When Ti9Sn2B2S6 (P-6m2) is calculated with DFT-PBE, the bulk modulus K is 137 GPa.